Simulation summary

diamond cubic Si, S_Si–C_Si, charge +1, spin 1/2, about C3v symmetry, nucleus: S with 3 Si at 2.30 to 2.31 Å, part of the defect, 3.21 Å from the atom with the most spin by PBEsol on HSE06 geometries (remark: sensitive to the k-mesh) → ³³S NQCC 22.6 MHz, site spin magnetisation (Voronoi-cell integration) 0.011 electrons